First-principles data

hydroxylated α-cristobalite SiO2(101) (single silanols, 4.9 OH/nm²), band of the antisymmetric C-H stretch of CH3 bonded to C (2 modes per cell) at the reacting site after the step O-H* + Hf(MeCp)2Me(OMe) → O-Hf(MeCp)Me(OMe)* + MeCpH, A_cell = 1.6 nm² by GGA-PBEsol (remark: such values missed their lab check in r2SCAN+rVV10; the product may have lower forms) -> intensity-weighted band centre (harmonic) 3025 cm^-1